DFT results

Task: estimate the PBEsol result for adsorbed P* on the (111) facet of Cu (Fm-3m) (P in a mid-terrace hcp site on unreconstructed vicinal (332), coordinated to 3 terrace Cu, close-packed B-type steps (triangular microfacet), terrace width 11.7 Å, one P per 7.6 Å of step) (remark: converged only to about 0.04 eV).
Answer: work function change relative to the clean surface 0.18 eV

Q: What does PBEsol give for the Ag solute atom at the (111) surface of Co (Fm-3m) (unreconstructed stepped (332) surface, 11.3 Å wide terraces, close-packed B steps with triangular microfacets, one first-layer Co at the step bottom replaced by Ag every 7.3 Å along the step) (remark: converged only to about 0.04 eV)?
A: The work function change relative to the clean surface is 0.03 eV.

Task: estimate the PBEsol result for the solute W on the (111) surface of Rh (Fm-3m) (unreconstructed, with the B step (close-packed, with a triangular microfacet), on the vicinal (332) surface with terraces 12.3 Å wide, one W per 8.0 Å of step, with W as an adatom on the terrace, in an hcp hollow) (remark: converged only to about 0.04 eV).
Answer: work function change relative to the clean surface -0.58 eV

Q: What does PBEsol give for the Si solute atom at the (111) surface of Ir (Fm-3m) (unreconstructed stepped (332) surface, 12.5 Å wide terraces, close-packed B steps with triangular microfacets, one first-layer Ir at the step bottom replaced by Si every 8.1 Å along the step) (remark: the guest largely left this site as it relaxed; converged only to about 0.04 eV)?
A: The work function change relative to the clean surface is -0.03 eV.